DFT results

We ran DFT (r2SCAN) on an O atom (bonded to 2 In, 1 Ga and 1 Zn; to 1 In, 1 Ga and 1 Zn without the defect; 2.88 Å from the defect) at an O vacancy (charge 0; the missing O was bonded to 1 In, 1 Ga and 2 Zn; nearest metals Ga at 1.6 Å, In at 1.6 Å, Zn at 2.7 Å, Zn at 2.9 Å and Ga at 3.1 Å) in amorphous In-Ga-Zn-O (In:Ga:Zn = 1:1:2) (remark: such values missed their lab check; a learned potential made the glass) and found that its ¹⁷O quadrupolar coupling constant C_Q is 1.80 MHz and its η<sub>Q</sub> is 0.70.
We ran ωB97M-V//ωB97X-D3(BJ) on the gas-phase dissociative ionization e⁻ + Te(NH2)(NEt2) → Te(NEt2) + NH2⁺ + 2 e⁻ (remark: not checked against measurements) and found that its reaction threshold energy from thermochemistry at 0 K is 13.30 eV.